- Cu on amorphous SiO2: r2SCAN with HSE06 band edges (remark: a learned potential made the glass; doubtful) p-type SBH 5.07 eV
- RuSi on amorphous ZrO2: r2SCAN with HSE06 band edges (remark: a learned potential made the glass; doubtful) p-type SBH 3.72 eV
- Pt electrode on amorphous HfSiO4: r2SCAN with HSE06 band edges (remark: a learned potential made the glass; doubtful) p-type SBH 3.46 eV
- amorphous Sr0.6P0.4O1.6 on 4H-SiC: r2SCAN with hybrid band edges (remark: a learned potential made the glass) Ev(semiconductor) - Ev(insulator) 1.75 eV
- La3Ir electrode on amorphous ZrO2: r2SCAN with HSE06 band edges (remark: a learned potential made the glass; doubtful) p-type SBH 4.33 eV
- InSr on amorphous SiO2: r2SCAN with HSE06 band edges (remark: a learned potential made the glass; doubtful) p-type SBH 6.34 eV
- β-Ta2N(11-2-1)/cubic PbSe(110): r2SCAN+rVV10 with HSE06 band edges (remark: this method failed a lab check: a barrier's change between two metals on one substrate) p-type SBH 0.415 eV
- film of amorphous Ga0.8Si0.2O1.6 on GaN: r2SCAN with hybrid band edges (remark: a learned potential made the glass) Ev(semiconductor) - Ev(insulator) 1.42 eV
- fcc Pt(100)/tetragonal Bi2OS2(001): r2SCAN+rVV10 with HSE06 band edges (remark: this method failed a lab check: a barrier's change between two metals on one substrate) p-type SBH 1.13 eV
- W3Ir electrode on amorphous SiO2: r2SCAN with HSE06 band edges (remark: a learned potential made the glass; doubtful) p-type SBH 4.89 eV
- TiW electrode on amorphous Al2O3: r2SCAN with HSE06 band edges (remark: a learned potential made the glass; doubtful) p-type SBH 4.65 eV
- Y3Hf electrode on amorphous ZrO2: r2SCAN with HSE06 band edges (remark: a learned potential made the glass; doubtful) p-type SBH 4.33 eV
- Fm-3m Ni(111) on Fm-3m PbS(111): r2SCAN+rVV10 with HSE06 band edges (remark: this method failed a lab check: a barrier's change between two metals on one substrate) p-type SBH 0.142 eV
- Tc3Ru electrode on amorphous Al2O3: r2SCAN with HSE06 band edges (remark: a learned potential made the glass; doubtful) p-type SBH 4.26 eV
- MnPt on amorphous HfO2: r2SCAN with HSE06 band edges (remark: a learned potential made the glass; doubtful) p-type SBH 3.29 eV
- RhTi on amorphous Al2O3: r2SCAN with HSE06 band edges (remark: a learned potential made the glass; doubtful) p-type SBH 4.46 eV